{"compound": "Ba3Sr4O7", "space_group": "Immm", "method": "GGA-PBEsol", "average volume per atom [Å^3/atom]": 18.5}
{"compound": "InGaN2", "space_group": "I-42d", "method": "r²SCAN", "a [Å]": 4.777, "c [Å]": 9.379, "density ρ [g/cm3]": 6.596, "average distance from each atom to its closest neighbor [Å]": 2.011, "minimum first-shell coordination distance d_min of Ga [Å]": 1.961, "longest Ga–neighbour distance in the first coordination sphere [Å]": 1.961}
{"compound": "InAlSe2", "space_group": "C2/c", "method": "GGA-PBEsol", "density ρ [g/cm3]": 4.955, "average distance from each atom to its closest neighbor [Å]": 2.589, "a [Å]": 10.10, "b [Å]": 8.102, "c [Å]": 6.172, "angle between the a and c axes of the conventional cell [°]": 127.3}
{"compound": "BaAgGaGe2", "space_group": "I-4m2", "method": "HSE", "remark": "doubtful: it includes the strain energy of another functional's geometry", "ΔE_f [eV per atom]": -0.37}
{"compound": "Ca2Zr3O8", "space_group": "C2/m", "method": "PBE0", "calculated band-gap energy [eV]": 6.24}
{"compound": "K2AlH5", "space_group": "P4/mmm", "method": "PET-OMAD-S (machine-learned potential)", "frequency of the lowest Γ-point optical mode (negative values denote imaginary frequencies) [cm⁻¹]": 102.6}
{"compound": "Sn5GeSi3C3", "space_group": "Cm", "system": "+1% biaxial strain in the (010) plane", "method": "r²SCAN", "near-Fermi-level density of states (DOS, window half-width ≈ 0.4 eV) [states/eV per atom]": 0.095, "energy relative to the unstrained structure [meV/atom]": 2.511, "mean in-plane stress σ_∥ (positive = tensile) [GPa]": 1.915}
{"compound": "LaSc5N6", "space_group": "P-3m1", "method": "BEEF-vdW", "average volume per atom [Å^3/atom]": 12.6}